| compound | case | functional | remark | result |
|---|---|---|---|---|
| Ge(100)-(2×1) with two H per dimer, one on each dimer atom | reaction Ge-H* + SiMe3(NMe2) → Ge-SiMe3* + HNMe2 (SiMe3(NMe2) = (dimethylamino)trimethylsilane), 1.28 nm² cell, gas at 10 Pa | transition-state theory on optB88-vdW//r2SCAN+rVV10 | r2SCAN+rVV10 missed its lab check on sticking probabilities | lg(r_net / s⁻¹) per site, competing pathways excluded, T = 150 °C -6.4; lg(r_net / s⁻¹) per site, competing pathways excluded, T = 250 °C -5.5; lg(r_net / s⁻¹) per site, competing pathways excluded, T = 350 °C -4.9; lg(r_net / s⁻¹) per site, competing pathways excluded, T = 450 °C -4.5 |
| amorphous TiO2 with 4.1 OH/nm² | tetrakis(dimethylamido)hafnium adsorbed on a full inhibitor layer of pyridine (bound by pyridine + H* → C5H6N*; 1.4 per nm²), less one molecule per cell,, 1.46 nm² cell, gas at 10 Pa | transition-state theory on rev-vdW-DF2//r2SCAN+rVV10 | not checked against measurements; one patch of a glass that a learned potential made; with estimated vibrations | common logarithm of the fraction of sites occupied by the intact molecule at equilibrium at 250 °C, disregarding reactions -2.4 |
| clean InP(110) | reaction Be (adatom) + In (top layer) → Be (top layer) + In (adatom) (an adatom's exchange into the top layer), 1.47 nm² cell | r2SCAN+rVV10 | - | zero-point correction to the activation barrier -0.02 eV; ZPE correction to the reaction energy 0.00 eV |
| transition state of the gas-phase abstraction Mo(N(CH3)2)4 + OH → Mo(CH3NCH2)(N(CH3)2)3 + H2O | doublet path | ωB97X-D3(BJ) | spin-contaminated | magnitude of the imaginary wavenumber 966 cm⁻¹; additional inter-reactant Mo–O bond distance 2.25 Å; Mo–O Mayer BO (additional inter-reactant bond) 0.52; total Hirshfeld charge of the reactant 1 fragment 0.11 e; N_α − N_β on the first reactant fragment 1.01 |
| gas-phase reaction MoOCl4 + Si(OH)(CH3)(OSiH3)2 → Mo(OSi(CH3)(OSiH3)2)(OH)Cl4 | second reactant: a molecular model of a silanol beside a methyl; surface modeled: a low-k organosilicate | r2SCAN-D4//ωB97X-D3(BJ) (ωB97X-V for some structures) | not checked against measurements | enthalpy of activation at 298 K (singlet pathway, from separated reactants) 64.0 kJ/mol |
| gaseous CoOBr2 | name: dibromooxocobalt | r2SCAN-D4//ωB97X-D3(BJ) | not checked against measurements; the double hybrid and the other functionals disagree | EA_ad 3.92 eV |
| gas-phase reaction BMe2Br → BMe2 + Br | - | a collision-limit estimate on r2SCAN-D4//PBE0-D3(BJ) | not checked against measurements | log10 of the upper limit to the high-pressure-limit rate constant (s⁻¹) at 200 °C -30.7; log10 of the upper limit to the high-pressure-limit rate constant (s⁻¹) at 300 °C -22.4; log10 of the upper limit to the high-pressure-limit rate constant (s⁻¹) at 400 °C -16.5 |
| amorphous Ga2O3 | O atom (bonded to 3 Ga; 2.27 Å from the defect) at interstitial H (charge -1; as H on metal; nearest metals Ga at 1.6 Å, Ga at 2.3 Å, Ga at 2.6 Å, Ga at 2.7 Å and Ga at 3.1 Å) | r²SCAN | such values missed their lab check; a learned potential made the glass; usually not the lowest form at this charge; includes a lasting rearrangement of the glass | nuclear quadrupole coupling constant C_Q of ¹⁷O 5.81 MHz; asymmetry parameter η of the electric field gradient tensor 0.79 |